[r2SCAN+rVV10, against HSE06's band edges] thallium cadmium chloride [Pnma], Cd-site Na: donor ionisation energy (EC − ED) = 4.01 eV, acceptor ionization energy of the dopant = 0.62 eV, depth of the deepest CTL from the closest band edge = 0.62 eV
[r2SCAN, against HSE06's band edges] ZnSnAs2P12 [Pnma], H interstitial: donor ionisation energy (EC − ED) = 0.75 eV, EA − EV = 0.88 eV, depth of the deepest CTL from the closest band edge = 0.75 eV